Simulation summary

crystal & space group & theory & remark & alloy formation energy referenced to the I4/mmm phases of indium and silver [meV atom⁻¹] \\
\hline
AgIn3 & No. 139 & DFT-PBE & doubtful: the cell and its end members may not have kept one structure & 44.53 \\